Simulation summary

crystal & symmetry & case & functional & remark & result \\
\hline
elementary step CH$_{3}$NH* + * → CH$_{3}$* + NH* on Ru(0001) & - & - & rev-vdW-DF2 & not checked against measurements & reaction energy E$_{rxn}$, non-interacting separate adsorbates -0.92 eV \\
tungsten(VI) oxide (WO$_{3}$) & P2$_{1}$/c & chlorine-for-oxygen substitution ($\mathrm{Cl_{O}}$), on the 4e site with 2 W neighbours at a mean 1.97 Å, with the pure elements as reservoirs & r²SCAN with HSE06 band edges & not converged with the cell's size; not checked against measurements & energy of defect formation with the Fermi level at the gap centre 1.03 eV; energetically most favorable charge state, Fermi level halfway between VBM and CBM 1 e \\
gas-phase dissociative electron attachment e⁻ + Ru(PMe3) → Ru⁻ + PMe3 & - & - & CCSD(T)//ωB97X-D3(BJ) & not checked against measurements; an atom's spin-orbit lowering may be too small & thermochemical threshold E$_{th}$(0 K) 0.59 eV \\
MnP-type NiSi & Pnma & B on Si's site next to a vacancy of Si, in the lowest form on its migration path & PBEsol & a rival form or path lies close; not checked against measurements & relaxation volume ΔV$_{rel}$ -10.0 Å^3 \\
adsorbed CHCHCC on Si–Ti-terminated C54-TiSi$_{2}$(131) (lattice constants ordered a < b < c) & - & - & optB88-vdW//rev-vdW-DF2 & the same calculation in rev-vdW-DF2 missed its lab check & formation energy relative to CH$_{4}$(g) and H$_{2}$(g) 4.35 eV \\
a-SiO$_{2}$ (4.1 OH/nm²) & - & reaction O-H* + Hf(NMe2)4 → O-Hf(NMe2)3* + HNMe2 (Hf(NMe2)4 = tetrakis(dimethylamido)hafnium) at a full inhibitor layer of trimethoxy(propyl)silane (bound by Si(nPr)(OMe)3 + H* → SiC5H13O2* + CH4O; 2.8 per nm²), less one molecule per cell,, 1.45 nm² cell, gas at 10 Pa & transition-state theory on r²SCAN+rVV10 & not checked against measurements; one patch of a glass that a learned potential made; the slab has a lower form; with estimated vibrations & log10 of the site-normalised net rate (s⁻¹) at 150 °C, parallel reactions not considered 4.1; log10 of the site-normalised net rate (s⁻¹) at 250 °C, parallel reactions not considered 3.1; log10 of the site-normalised net rate (s⁻¹) at 350 °C, parallel reactions not considered 2.0 \\
titanium aluminide (TiAl) & P4/mmm & slip by 1/6[11$\bar{2}$] on the (111) plane & LDA on r²SCAN geometries & not checked against measurements & unstable stacking fault energy γ$_{usf}$ with relaxation only normal to the slip plane 346 mJ/m²; γ-surface energy at the full slip vector, atoms relaxed only perpendicular to the slip plane 184 mJ/m² \\
hafnium monosilicide (HfSi) & Pnma & vacant silicon site ($\mathrm{Va_{Si}}$) & RPBE + dilute-defect thermodynamics with r²SCAN vibrations & the same calculation in r2SCAN missed its lab check on diffusion in compounds & log10 of the equilibrium defect concentration per lattice site at 400 °C in the stoichiometric crystal -14.5; lg c$_{d}$ at thermal equilibrium, 400 °C, +0.2 at.% Hf off stoichiometry, c$_{d}$ per lattice site -2.4; lg c$_{d}$ at thermal equilibrium, 400 °C, +0.2 at.% Si off stoichiometry, c$_{d}$ per lattice site -22.9 \\
ditantalum silicide (Ta$_{2}$Si) & I4/mcm & vacant silicon site ($\mathrm{Va_{Si}}$) & r²SCAN + dilute-defect thermodynamics & this method missed its lab check on diffusion in compounds & effective defect formation energy E$_{f}$,eff from the local Arrhenius slope of concentration at 300 °C, stoichiometric compound 2.72 eV; apparent activation energy of defect formation at 300 °C for a 0.2 at.% Si excess 4.53 eV; apparent activation energy of defect formation at 300 °C for a 0.2 at.% Ta excess 0.29 eV \\
gas-phase ion-pair formation e⁻ + MoCp(CO)2(NO) → MoCp(CO)2⁺ + NO⁻ + e⁻ & - & - & B2GP-PLYP-D3(BJ)//ωB97X-D3(BJ) & not checked against measurements; a ground state's spin is unsure & thermochemical threshold E$_{th}$(0 K) 10.99 eV \\
the aqueous cleavage of the Si-C bond of Si(OH)3-CH2Cl (a cluster model of a low-k film, as made or after a plasma) by water & - & 3 further explicit waters, in pure water, associative path & ωB97M-V/C-PCM//B3LYP-D4 & this method missed its lab check; in ωB97M-V/SMD it lies below a neighboring minimum, so is no barrier from that side & Gibbs free energy of the first transition state (Si-O bond formation) relative to the separated reactants at 25 °C 55.3 kJ/mol \\
OH adsorbed on amorphous Si3N4 with 4.3 NH2 and 4.3 NH per nm² & - & coverage 0.86 per nm², intact & r²SCAN+rVV10 in VASP & not checked against measurements; one small patch, and a learned potential made the glass; the surface is metastable, as it has a lower form; a bond of the surface opens & adsorbate binding energy E$_{b}$ (more negative = stronger binding) -2.92 eV \\